r2SCAN with HSE06 band edges gives a selenium-for-phosphorus substitution in Cu4SnP10 (R3m, #160) (9b lattice site, (x, y, z) = (0.16, 0.84, 0.83), growth limit where this defect forms most easily) a midgap formation energy of 0.77 eV. r2SCAN+rVV10 with HSE06 band edges gives Ba vacancy in BaIn2Se4 (Fddd) (site 8b at 0.12 0.12 0.62, in the growth that favours it most) a midgap formation energy of 1.21 eV. r2SCAN+rVV10 with HSE06 band edges predicts that Se on P's site in In4AsP3 (Amm2) (site 4d at 0 0.25 0.62, in the growth that favours it most) has a midgap formation energy of -0.12 eV. r2SCAN+rVV10 with HSE06 band edges gives O on As's site in Ca2MgAs2 (Cmc21) (site 4a at 0 0.18 0.75, in the growth that favours it most) a midgap formation energy of 1.65 eV. r2SCAN with HSE06 band edges gives a native arsenic interstitial in SrZn2As2 (P-3m1, #164) (growth conditions giving the lowest defect formation energy) (remark: further charges may be stable) a midgap formation energy of 3.15 eV. r2SCAN with HSE06 band edges gives a lanthanum-for-strontium substitution in SrY2S4 (Pnma, #62) (growth conditions giving the lowest defect formation energy) a midgap formation energy of -1.02 eV. r2SCAN with HSE06 band edges gives interstitial S in Cu2SiS3 (Cmc21) (in the growth that favours it most) (remark: further charges may be stable) a midgap formation energy of 2.97 eV. r2SCAN with HSE06 band edges gives a native aluminum interstitial in aluminum nitride (P4_2/mnm, #136) (growth conditions giving the lowest defect formation energy) a midgap formation energy of 3.73 eV. r2SCAN with HSE06 band edges gives N on O's site in Al2Sn(BO3)2F2 (I41/amd) (site 16h at 0 0.01 0.88, in the growth that favours it most) (remark: further charges may be stable) a midgap formation energy of 1.87 eV. r2SCAN with HSE06 band edges gives an arsenic-for-phosphorus substitution in ZnSnP14 (Pnma, #62) (defect on 8d at 0.14, 0.05, 0.12, under the growth conditions where it forms most easily) a midgap formation energy of 0.10 eV. r2SCAN with HSE06 band edges gives interstitial F in MgF2 (Pbcn) (in the growth that favours it most) a midgap formation energy of 1.15 eV. r2SCAN with HSE06 band edges predicts that an aluminum-for-magnesium substitution in MgBeO2 (Pna2_1, #33) (growth conditions giving the lowest defect formation energy) has a midgap formation energy of -1.28 eV.